Calculated properties

crystal	system	functional	remark	result
amorphous In-Ga oxide (In:Ga = 1:2)	H atom (neighbours In at 2.05 Å (which has 6 O), In at 2.19 Å (5 O); nearest O at 1.81 and 2.40 Å) at an O vacancy holding two H (charge +1; as two H on metals; the missing O was bonded to 1 In and 2 Ga; nearest metals Ga at 1.8 Å, In at 2.4 Å, In at 3.1 Å, Ga at 3.3 Å and Ga at 3.4 Å)	HSE06 on r²SCAN geometries	a learned potential made the glass; this form is never the stable one in HSE06	net s spin on the atom (in its PAW sphere) 0.198 electrons
Mo(110), with half a layer of O in threefold hollows (2×1)	surface O atom (bonded to 2 Mo, and to Si of the adsorbate; 0.5 Å above the adsorbate-free surface's top heavy atom) beside reacted Si(OEt)4 (split into C6H15O3Si (on Mo and O) and C2H5O (on Mo)), coverage 0.89 per nm²	r²SCAN+rVV10	other products may be lower	shortest bond length O-Mo 2.12 Å; longest bond length O-Mo 2.13 Å; bond length O-Si (to the adsorbate) 1.62 Å